Calculated properties

crystal, symmetry, case, method, remark, result
RbH2OF, No. 62, "Se_F, 1 in 8", DFT-PBEsol, -, substitutional energy 5.48 eV
Sn5In (010), No. 65, 7.2 Å film, BEEF-vdW, -, work function 4.17 eV
Ti4La3O12, No. 38, "neutral V_La (site 1 of 3), 38-atom cell", SOGGA, -, "near-Fermi-level density of states (DOS, window half-width ≈ 0.4 eV) 0.397 states/eV per atom"
Ti2MoGe2Si4, -, "(001) film, about 13 Å thick (on the ordered crystal's own axes), with Sn for the outermost Si", DFT (r2SCAN), -, "near-Fermi-level density of states (DOS, window half-width ≈ 0.2 eV) 0.354 states/eV per atom; DOS spin polarization near E_F 6.37 %; largest atomic spin magnetic moment 1.018 μ_B"
PdCoZr4 (101), No. 124, 8.2 Å film, SG4, -, calculated band gap E_g 0.00 eV
VLaO4, No. 88, "neutral Vac_La, 48-atom cell", DFT (r2SCAN), -, average outward displacement of the defect's nearest neighbors 0.113 Å; largest displacement of a host atom 0.394 Å
PtTiS2Se2, No. 6, "neutral Pt_Se (next to 1 Pt and 2 Ti), 24-atom cell, from the pure elements", PET-MAD-S 1.6 (machine-learned potential), doubtful: it includes the strain energy of another functional's geometry, formation enthalpy 1.59 eV
RhRuTaGe, -, "(100) film, about 8 Å thick", DFT-PBEsol, -, "near-Fermi-level density of states (DOS, window half-width ≈ 0.2 eV) 0.736 states/eV per atom"
RhCs4O4, No. 12, -, vdW-DF-cx, -, largest atomic spin magnetic moment 1.488 μ_B
AlAuSr2 (11-20), No. 160, 6.7 Å film, DFT (r2SCAN), -, work function 2.96 eV
SrCa2N2, P-3m1, "(11-20) surface, 11.8 Å film", DFT-PBEsol, -, calculated smallest direct gap 0.817 eV
Mo2TaCN2 (11-20), No. 187, 5.8 Å film, DFT (r2SCAN), -, mean NN distance 2.086 Å; separation of the film's two opposite outermost atomic planes 4.227 Å; minimum nearest-neighbour distance 2.031 Å